{"compound": "Mo3Zn", "space_group": "Pm-3n", "method": "r²SCAN", "shear modulus [GPa]": 104, "Young's modulus [GPa]": 272}
{"compound": "CrAu4", "space_group": "I4/m", "method": "r²SCAN", "shear modulus [GPa]": 37, "Young's modulus [GPa]": 103}
{"compound": "VMnFeSi", "space_group": "F-43m", "method": "r²SCAN", "shear modulus [GPa]": 174, "Young's modulus [GPa]": 431}
{"compound": "L21 Rh2MnGe", "method": "r²SCAN", "shear modulus [GPa]": 65, "Young's modulus [GPa]": 178}
{"compound": "Na3La3SnGe2", "space_group": "P-62m", "method": "r²SCAN", "shear modulus [GPa]": 30, "Young's modulus [GPa]": 73}
{"compound": "LuIrBeSi2", "space_group": "I-4m2", "method": "PBE", "shear modulus [GPa]": 71, "Young's modulus [GPa]": 184}
{"compound": "titanium(IV) oxide-B", "method": "r2SCAN+rVV10", "shear modulus [GPa]": 67, "Young's modulus [GPa]": 182, "experiment": "TiO2 (phase not stated): shear modulus 111.5 GPa (ceramic, pore-free); TiO2 (tetragonal): Young's modulus 283 GPa"}
{"compound": "GdRhBi", "space_group": "Pnma", "method": "r²SCAN", "shear modulus [GPa]": 29, "Young's modulus [GPa]": 81}